According to HSE06 on r²SCAN geometries, an O atom (neighbours Ga at 1.86 Å (which has 3 O), Zn at 2.06 Å (5 O), Zn at 2.16 Å (4 O), In at 2.19 Å (5 O); 2.7 Å from the defect) at interstitial H (charge -1; as H on metal; nearest metals Ga at 1.6 Å, Ga at 2.5 Å, In at 2.7 Å, Ga at 3.2 Å and Ga at 3.8 Å) in low-density a-InGaZnO4 (ρ = 5.24 g/cm³) (remark: such values missed their lab check; a learned potential made the glass; usually not the lowest form at this charge) has a quadrupole coupling C_Q of ¹⁷O of 4.88 MHz and a field-gradient asymmetry η of 0.38.